Computed values

Formula, Space group, System, Functional, Remark, Electron band mass [m_0]
rock-salt lithium iodide, -, -, GLLB-SC, doubtful, 0.30
GeCO₄, No. 3, -, WC, -, 0.65
TaNb₂AsO₁₀, No. 6, under uniaxial strain of -1% in the [010] direction, r2SCAN, -, 0.75
HfMoO₅, No. 6, -, PBE, doubtful, 0.77